First-principles data

Cd6HgSe7 (R3m, no. 160) by PBEsol -> V/N 28.4 Å^3/atom
rock salt CdTe, +1.5% (110) biaxial strain, out-of-plane dimension fixed by HSE06 -> calculated energy gap 0.00 eV [lab value: unstrained CdTe (β, F-43m): band gap 1.44 eV (300 K)]
LaMn2Ge2N (Cmmm, no. 65) by HSE06 -> net magnetic moment μ 0.00 Bohr magnetons per atom
Ge4SiC3 (Pmm2), at 8 GPa by GFN1-xTB (tight binding) -> V/N 16.5 Å^3/atom
Cu6Hf2TiAs6 (P-31m, no. 162) by r2SCAN -> formation energy per atom -0.48 eV atom⁻¹
InTe2 (P-3m1, no. 164), -0.5% (10-10) biaxial strain by PBEsol -> calculated energy gap 0.00 eV
TiTaCu5Pt (Pmm2, no. 25), -2.4% (001) biaxial strain by PET-MAD-S 1.6 (machine-learned potential) -> E_strain 13.41 meV atom⁻¹, direction-averaged in-plane stress σip (positive for tension) -6.838 GPa
Ti6ZnSn (P4/mmm, no. 123), +1.5% (001) biaxial strain by SOGGA -> calculated energy gap 0.00 eV
PdPt4 (C2/m, no. 12), under an applied pressure of 12 GPa by r2SCAN -> maximum distance from Pd to its first-shell neighbors 2.752 Å, relative volume change -4.120 %
Ti4CoAl3 (Cm, no. 8), -1% (001) biaxial strain by PBEsol -> calculated energy gap 0.00 eV
Sb2Sc2Se3Te3 (R3m, no. 160), -0.5% (0001) biaxial strain by HSE06+D3 -> V/N 27.4 Å^3/atom
Sc6WO12 (R-3, no. 148), [1-100] axis strained uniaxially by -2% by HSE06 -> calculated Eg (direct) 4.865 eV, E_strain 2.746 meV atom⁻¹, uniaxial stress (+ tensile, − compressive) -3.678 GPa
Eu4MgZn3Ge4 (Imm2, no. 44) by SevenNet-0 (machine-learned potential) -> formation energy per atom -0.57 eV atom⁻¹
CaBiO2Br (C2/m, no. 12) by r2SCAN -> effective mass of electrons 0.52 mₑ
Sr2Ni3O5 (Cmmm, no. 65) by mBEEF -> calculated energy gap 0.00 eV
Au3TaSe4 (Imm2, no. 44) by PBEsol -> formation energy per atom -0.14 eV atom⁻¹
Y2CoPt (P4/mmm, no. 123), fixed Y2CoNi cell by r2SCAN -> K0 120 GPa
Au5Cu3 (I4mm, no. 107), under an applied pressure of 8 GPa by EV93 -> average DOS within approximately ±0.2 eV of the Fermi level 0.263 states/eV per atom
CaSnTeO6 (P312, no. 149) by PBEsol -> static relative permittivity 9.6
SrTaNO2 (Pmc21), +1% uniaxial strain along [010] by HSE06 -> lattice parameter a 3.958 Å, b-axis lattice constant 5.825 Å, unit cell dimension c 5.760 Å, volumetric mass density 7.867 g/cc, average nearest-neighbor distance 2.087 Å, shortest center-to-vertex distance in the Ta coordination polyhedron 1.887 Å
In5N3As2 (R3m) by HSE06 -> calculated energy gap 0.00 eV
CoNiAl12 (P-1), +2.4% uniaxial strain along [001] by PET-OMAD-S (machine-learned potential) -> V/N 15.3 Å^3/atom
Y2NOCl (P3m1, no. 156) by HSE06 -> calculated energy gap 4.02 eV
TaIr2Al3 (P4/mmm, no. 123) by PBEsol -> average DOS within approximately ±0.2 eV of the Fermi level 0.209 states/eV per atom
Ti5Al (Cmmm), +0.8% biaxial strain in the (001) plane by v2-sregTM (remark: doubtful: the average over energy may be far from the value at the Fermi level itself, and can even change the other way) -> average DOS within approximately ±0.2 eV of the Fermi level 1.256 states/eV per atom
Cd2AlIn3Se8 (R-3m, no. 166) by HSE06 -> calculated Eg (direct) 1.359 eV
SrTlAlSe4 (P4/nbm, no. 125) by HSE06 -> V/N 29.6 Å^3/atom
RuCo5Cu2 (Immm, no. 71), sheared by +3% between the [001] and [100] axes by PBEsol -> average DOS within approximately ±0.2 eV of the Fermi level 1.245 states/eV per atom, spin polarisation near the Fermi level -43.42 %, maximum site-projected spin moment 1.580 μ_B, E_strain 4.827 meV atom⁻¹, shear stress τ 4.613 GPa
C8H6N2O2Te4 (P-1, no. 2), under an applied pressure of 4 GPa by r2SCAN+D3(BJ) -> average DOS within approximately ±0.4 eV of the Fermi level 0.048 states/eV per atom
NbMo5 (P-3m1, no. 164) by PET-OMAD-S (machine-learned potential) -> elastic stiffness coefficient c44 103.6 GPa, Hill-averaged Poisson ratio 0.343, aggregate compressional wave velocity VP 5.927 km/s, aggregate shear-wave velocity VS 2.900 km/s, θD from elastic constants 387.7 K
ZrPt2S6 (C2/m) by vdW-DF-C09 (remark: doubtful: it includes the strain energy of another functional's geometry) -> formation energy per atom -0.96 eV atom⁻¹
CsInMo2O8 (P-3m1), -2.4% uniaxial strain along [11-20] by r2SCAN -> E_strain 2.309 meV atom⁻¹, uniaxial stress (+ tensile, − compressive) -1.424 GPa